First-principles data

- C6H4F8N2O6 (P-1, No. 2): G0W0+BSE binding energy of the lowest zero-momentum exciton 5.283 eV, energy of the lowest optically active exciton 7.114 eV, n_BSE(589 nm) 1.466
- C11H12FIN4O3 (P1, No. 1): HSE12s+SOC electron effective mass m* 1.67 m0